When the (10-11) facet of Hf2CN4 [P-3m1, No. 164] (5.7 Å film) is calculated with HISS+SOC, the valence band maximum below the vacuum level is 6.7 eV.
When a two-dimensional crystal of NbS2H [R3m, No. 160] (2 layers) is calculated with HSE06+D3, the calculated band gap is 2.8 eV.
When neutral Pd_Co in CoPdGe4 [R-3m, No. 166] (24-atom cell) is calculated with DFT (PBEsol) (remark: doubtful: it relaxed to a cell whose proportions differ from the given one's by over 8%), the electronic DOS in a window of about ±0.4 eV centered on the Fermi energy is 0.379 states/eV per atom.
When Mo3Rh [Pm-3n, No. 223] is calculated with MS2, the electronic DOS in a window of about ±0.4 eV centered on the Fermi energy is 1.167 states/eV per atom.
We ran HSE06 hybrid DFT on the (010) surface of TiNb2Mo3 [Amm2] (9.1 Å film) and found that its E_vac − EF is 4.7 eV.
We ran PBEsol+DMFT on ZnCrAlS4 [Imma, No. 74] and found that its largest persistent d-electron local moment in the paramagnet is 3.135 μB and its maximum instantaneous local moment of a d shell is 3.334 μB.
We ran PET-OMAD-S (machine-learned potential) on neutral V_W (next to 3 S and 3 Se) in a sheet of W2SnS4Se2 (27-atom cell, from the pure elements) and found that its E_form is 4.7 eV.
We ran r2SCAN meta-GGA on the (100) surface of CaCo2As2 [P4/nmm] (4.0 Å film) and found that its magnetization M is 0.2 μB per atom.
We ran vdW-DF-C09 on the (11-20) surface of PdNi5 [P-6m2] (6.3 Å film) and found that its magnetization M is 0.6 μB per atom.
We ran DFT (PBEsol) on YNi2Al2 [I4/mmm, No. 139] and found that its min. optical phonon freq. at Γ (imag. as negative) is 80.22 cm⁻¹.
We ran r2SCAN meta-GGA on the (10-11) facet of BaMg3 [P63/mmc, No. 194] (8.2 Å film) and found that its E_vac − EF is 2.9 eV.
When Si_Ge (site 3 of 3) in ScMn6Ge6 [P6/mmm, No. 191] (1 in 18) is calculated with DFT (PBEsol), the electronic DOS in a window of about ±0.4 eV centered on the Fermi energy is 0.596 states/eV per atom, the near-EF spin polarization is 13.69 %, the M_tot per cell is 32.83 μB and the highest spin magnetic moment among all atomic sites is 1.973 μB.